Simulation summary

Calculations on a (11-20)-oriented NaCrSe2 surface [R-3m] (film thickness 5.6 Å) with GGA-PBEsol yield a mean distance to the closest neighbouring atom of 2.559 Å, a z_max − z_min of the slab's atomic positions of 4.279 Å and a smallest interatomic separation of 2.400 Å. With GGA-PBEsol, we obtain for a (101)-oriented Ba3In2O6 surface [I4/mmm] (film thickness 12.4 Å) a mean distance to the closest neighbouring atom of 2.238 Å, a z_max − z_min of the slab's atomic positions of 11.72 Å and a smallest interatomic separation of 2.032 Å. Calculations on a (100)-oriented TaV surface [Cmmm] (film thickness 4.8 Å) with GGA-PBE yield a mean distance to the closest neighbouring atom of 2.581 Å, a z_max − z_min of the slab's atomic positions of 2.916 Å and a smallest interatomic separation of 2.541 Å. Calculations on a (001) film of ZnF2 (about 8 Å thick, with Mg for the outermost Zn) with GGA-PBEsol yield a mean distance to the closest neighbouring atom of 1.934 Å, a thickness d from the bottommost to the topmost atom of 6.286 Å and a distance from a substituted site to the nearest host atom in the film of 1.888 Å. Calculations on a (100) film of SnGeO4 (about 10 Å thick ({110} on the underlying tetragonal axes), with Te for the outermost O) with GGA-PBEsol yield a mean distance to the closest neighbouring atom of 2.047 Å, a thickness d from the bottommost to the topmost atom of 11.58 Å and a distance from a substituted site to the nearest host atom in the film of 2.892 Å. Calculations on a (110)-oriented HfTi3N4 surface [P4/mmm] (film thickness 6.5 Å) with GGA-PBE yield a mean distance to the closest neighbouring atom of 2.079 Å, a z_max − z_min of the slab's atomic positions of 4.572 Å and a smallest interatomic separation of 1.977 Å. With GGA-PBE, we obtain for a (110)-oriented ZnSe surface (film thickness 18.3 Å) a mean distance to the closest neighbouring atom of 2.454 Å, a z_max − z_min of the slab's atomic positions of 16.54 Å and a smallest interatomic separation of 2.413 Å. With GGA-PBEsol, we obtain for a (110)-oriented VNiSi surface [F-43m] (film thickness 3.8 Å) a mean distance to the closest neighbouring atom of 2.244 Å, a z_max − z_min of the slab's atomic positions of 1.956 Å and a smallest interatomic separation of 2.202 Å. With rev-vdW-DF2, we obtain for a sheet of rhombohedral graphite (C) [R-3m] (3 layers) a mean distance to the closest neighbouring atom of 1.423 Å, a thickness d from the bottommost to the topmost atom of 6.704 Å and a mean spacing of neighbouring layers of 3.352 Å. Calculations on a (100)-oriented GeTe surface [Pnma] (film thickness 18.0 Å) with GGA-PBE yield a mean distance to the closest neighbouring atom of 2.789 Å, a z_max − z_min of the slab's atomic positions of 15.34 Å and a smallest interatomic separation of 2.761 Å. Calculations on a (10-10)-oriented NiAs-type AuSn surface (film thickness 15.0 Å) with GGA-PBEsol yield a mean distance to the closest neighbouring atom of 2.788 Å, a z_max − z_min of the slab's atomic positions of 13.33 Å and a smallest interatomic separation of 2.749 Å. With GGA-PBE, we obtain for the (100) surface of Ga3AsSb2 [Imm2] (8.6 Å film) a mean distance to the closest neighbouring atom of 2.552 Å, a z_max − z_min of the slab's atomic positions of 7.117 Å and a smallest interatomic separation of 2.470 Å. Calculations on a (110)-oriented Li9Al4 surface [P-1] (film thickness 8.7 Å) with GGA-PBE yield a mean distance to the closest neighbouring atom of 2.687 Å, a z_max − z_min of the slab's atomic positions of 8.500 Å and a smallest interatomic separation of 2.611 Å. With r²SCAN, we obtain for a (110)-oriented SrMgSe2 surface [P4/mmm] (film thickness 11.8 Å) a mean distance to the closest neighbouring atom of 2.802 Å, a z_max − z_min of the slab's atomic positions of 9.260 Å and a smallest interatomic separation of 2.610 Å. Calculations on a (110)-oriented zinc blende BN surface (film thickness 12.8 Å) with GGA-PBE yield a mean distance to the closest neighbouring atom of 1.538 Å, a z_max − z_min of the slab's atomic positions of 11.53 Å and a smallest interatomic separation of 1.460 Å. Calculations on a (001)-oriented MnGa surface [P213] (film thickness 9.4 Å) with GGA-PBEsol yield a mean distance to the closest neighbouring atom of 2.459 Å, a z_max − z_min of the slab's atomic positions of 7.757 Å and a smallest interatomic separation of 2.419 Å. Calculations on a (111)-oriented antifluorite Li2Se surface [Fm-3m] (film thickness 13.7 Å) with GGA-PBEsol yield a mean distance to the closest neighbouring atom of 2.564 Å, a z_max − z_min of the slab's atomic positions of 11.76 Å and a smallest interatomic separation of 2.529 Å. Calculations on a (110)-oriented slab of ScAg (thickness ≈ 10 Å, La substituted for the outermost Sc) with GGA-PBEsol yield a mean distance to the closest neighbouring atom of 2.911 Å, a thickness d from the bottommost to the topmost atom of 8.376 Å and a distance from a substituted site to the nearest host atom in the film of 3.050 Å. Calculations on a (11-20)-oriented ZrRuN2 surface [R-3m] (film thickness 9.9 Å) with GGA-PBEsol yield a mean distance to the closest neighbouring atom of 2.111 Å, a z_max − z_min of the slab's atomic positions of 8.181 Å and a smallest interatomic separation of 2.061 Å. With GGA-PBE, we obtain for a (100)-oriented SnSiO4 surface [P-421m] (film thickness 4.5 Å) a mean distance to the closest neighbouring atom of 1.700 Å, a z_max − z_min of the slab's atomic positions of 4.055 Å and a smallest interatomic separation of 1.639 Å. With GGA-PBEsol, we obtain for the (0001) surface of α-quartz SiO2 [P3221] (9.1 Å film) a mean distance to the closest neighbouring atom of 1.593 Å, a z_max − z_min of the slab's atomic positions of 8.164 Å and a smallest interatomic separation of 1.521 Å. With GGA-PBE, we obtain for a (010)-oriented RbAlO2 surface [Pna21] (film thickness 11.9 Å) a mean distance to the closest neighbouring atom of 2.027 Å, a z_max − z_min of the slab's atomic positions of 11.10 Å and a smallest interatomic separation of 1.682 Å. With GGA-PBEsol, we obtain for the (001) surface of RuO2 [P42/mnm] (6.2 Å film) a mean distance to the closest neighbouring atom of 1.855 Å, a z_max − z_min of the slab's atomic positions of 4.525 Å and a smallest interatomic separation of 1.820 Å. Calculations on a (11-20)-oriented PdTeSe surface [P3m1] (film thickness 7.8 Å) with r²SCAN yield a mean distance to the closest neighbouring atom of 2.578 Å, a z_max − z_min of the slab's atomic positions of 6.362 Å and a smallest interatomic separation of 2.544 Å.